distorted cubic TaN(100), bare, tricarbonyl(cycloheptatriene)molybdenum adsorbed, lateral cell area: 1.54 nm²
functional: transition-state theory on optB88-vdW//r2SCAN+rVV10
remark: not checked against measurements; a structure isn't fully relaxed; its electronic state is in doubt; the adsorbed molecule has a nearly broken bond; the ideal slab's distortion is peculiar to this cell
Arrhenius activation energy for molecular desorption (250 °C): 3.40 eV
log10 k_des (k_des in s⁻¹) for desorption of the intact molecule at 150 °C: -19.5
log10 k_des (k_des in s⁻¹) for desorption of the intact molecule at 250 °C: -11.8
log10 k_des (k_des in s⁻¹) for desorption of the intact molecule at 350 °C: -6.5
log10 k_des (k_des in s⁻¹) for desorption of the intact molecule at 450 °C: -2.8

silicon (100) surface, 2×1 dimer reconstruction, with one chlorine atom on each dimer atom, Si3H8 adsorbed, 1.18 nm² surface unit cell, gas-phase pressure of 10 Pa
functional: transition-state theory on optB88-vdW//r2SCAN+rVV10
remark: not checked against measurements
log10 of the equilibrium fractional coverage by the intact molecule at 250 °C, ignoring reactions: -8.3